Calculated properties

Task: estimate the DFT-r2SCAN result for the (10-1) surface of Sc3ReO [C2/m].
Answer: surface energy σ 1.5 J/m²

Task: estimate the DFT-r2SCAN result for orthorhombic Co1 Ge1 Sm1 [#62].
Answer: average formation energy E_f for a vacancy set 1.59 eV

Q: What does DFT-HSE06 give for NH4ScAs2O7 [P21/c]?
A: The formation energy is -1.5 eV per atom.

Task: estimate the G₀W₀@r2SCAN (with r2SCAN's spin-orbit coupling added) result for orthorhombic Be1 O3 Zn2 [#36].
Answer: computed direct bandgap Eg,dir (G0W0 with SOC) 4.68 eV and computed G₀W₀+SOC gap difference Eg(direct) − Eg(fundamental) 0.00 eV